Computed values

the reaction Al(C2H5)2(acac)* → Al(C2H5)2* + acac* on Al/Ir-terminated IrAl(110), acac: acetylacetonate
functional: rev-vdW-DF2
remark: the barrier may be far too high, as the path may not begin at the reactant's lowest pose
d(Al–O) at the transition state for the bond being cleaved: 3.55 angstrom
magnitude of the TS imaginary frequency with the slab atoms held fixed: 34 cm⁻¹
net atomic Bader charges summed over the adsorbate in the transition state: -0.70 e
E_ZPE(TS) − E_ZPE(IS): -0.07 eV

bond scission of adsorbed AlH2(CH3O) that gives AlH2* and CH3O* on the Al-terminated (110) surface of Al3Ta
functional: rev-vdW-DF2
d(Al–O) at the transition state for the bond being cleaved: 2.34 angstrom
magnitude of the TS imaginary frequency with the slab atoms held fixed: 36 cm⁻¹
net atomic Bader charges summed over the adsorbate in the transition state: -1.11 e
E_ZPE(TS) − E_ZPE(IS): -0.04 eV

reaction Al(acac)(CH3)2* → Al(CH3)2* + acac* on Al-terminated θ-CuAl2(001), acac: acetylacetonate
functional: rev-vdW-DF2
d(Al–O) at the transition state for the bond being cleaved: 3.06 angstrom
magnitude of the TS imaginary frequency with the slab atoms held fixed: 40 cm⁻¹
net atomic Bader charges summed over the adsorbate in the transition state: -2.26 e
E_ZPE(TS) − E_ZPE(IS): -0.04 eV

the reaction Al(CH3CH(CH2)CH3)(acac)* → Al(CH3CH(CH2)CH3)* + acac* on Al/Co-terminated CoAl(110), acac: acetylacetonate
functional: rev-vdW-DF2
remark: the saddle has no imaginary mode on a rigid slab; DFT didn't follow the whole path
d(Al–O) at the transition state for the bond being cleaved: 2.38 angstrom
net atomic Bader charges summed over the adsorbate in the transition state: -1.05 e
E_ZPE(TS) − E_ZPE(IS): -0.03 eV

AlH2(CH3CH(CH3)O)* decomposition to AlH2* and CH3CH(CH3)O* on the aluminum-terminated (110) surface of Al3Ti
functional: rev-vdW-DF2
d(Al–O) at the transition state for the bond being cleaved: 2.28 angstrom
magnitude of the TS imaginary frequency with the slab atoms held fixed: 26 cm⁻¹
net atomic Bader charges summed over the adsorbate in the transition state: -1.38 e
E_ZPE(TS) − E_ZPE(IS): -0.04 eV

reaction Al(N(CH3)2)2(acac)* → Al(N(CH3)2)2* + acac* on Al-terminated RuAl(100), acac: acetylacetonate
functional: rev-vdW-DF2
d(Al–O) at the transition state for the bond being cleaved: 4.06 angstrom
magnitude of the TS imaginary frequency with the slab atoms held fixed: 74 cm⁻¹
E_ZPE(TS) − E_ZPE(IS): -0.03 eV

the reaction Al(acac)* → Al* + acac* on Al/Rh-terminated RhAl(110), acac: acetylacetonate
functional: rev-vdW-DF2
remark: the saddle has no imaginary mode on a rigid slab; the barrier may be too low, as DFT didn't follow the whole path; DFT didn't follow the whole path
d(Al–O) at the transition state for the bond being cleaved: 2.38 angstrom
net atomic Bader charges summed over the adsorbate in the transition state: -0.36 e
E_ZPE(TS) − E_ZPE(IS): -0.08 eV

the reaction Al(acac)(CH3)* → Al(CH3)* + acac* on Co(0001), acac: acetylacetonate
functional: rev-vdW-DF2
d(Al–O) at the transition state for the bond being cleaved: 2.71 angstrom
magnitude of the TS imaginary frequency with the slab atoms held fixed: 77 cm⁻¹
net atomic Bader charges summed over the adsorbate in the transition state: -0.19 e
E_ZPE(TS) − E_ZPE(IS): -0.04 eV

reaction Al(CH3CH(CH2)CH3)2(CH3CH(CH3)O)* → Al(CH3CH(CH2)CH3)2* + CH3CH(CH3)O* on Al-terminated γ-TiAl(110)
functional: rev-vdW-DF2
d(Al–O) at the transition state for the bond being cleaved: 3.15 angstrom
magnitude of the TS imaginary frequency with the slab atoms held fixed: 107 cm⁻¹
net atomic Bader charges summed over the adsorbate in the transition state: -1.42 e
E_ZPE(TS) − E_ZPE(IS): -0.04 eV

the reaction Al(N(CH3)2)2(acac)* → Al(N(CH3)2)2* + acac* on Al/Sc-terminated Al3Sc(111), acac: acetylacetonate
functional: rev-vdW-DF2
remark: DFT didn't follow the whole path
d(Al–O) at the transition state for the bond being cleaved: 3.05 angstrom
magnitude of the TS imaginary frequency with the slab atoms held fixed: 67 cm⁻¹
net atomic Bader charges summed over the adsorbate in the transition state: -2.54 e
E_ZPE(TS) − E_ZPE(IS): -0.02 eV

reaction Al(acac)(CH3)* → Al(CH3)* + acac* on Mo(321), acac: acetylacetonate
functional: rev-vdW-DF2
d(Al–O) at the transition state for the bond being cleaved: 2.44 angstrom
magnitude of the TS imaginary frequency with the slab atoms held fixed: 101 cm⁻¹
net atomic Bader charges summed over the adsorbate in the transition state: -1.41 e
E_ZPE(TS) − E_ZPE(IS): -0.10 eV

decomposition of adsorbed Al(acac) to adsorbed Al and adsorbed acac on the (111) surface of copper, acac: acetylacetonate
functional: rev-vdW-DF2
d(Al–O) at the transition state for the bond being cleaved: 3.03 angstrom
magnitude of the TS imaginary frequency with the slab atoms held fixed: 13 cm⁻¹
net atomic Bader charges summed over the adsorbate in the transition state: 0.04 e
E_ZPE(TS) − E_ZPE(IS): -0.06 eV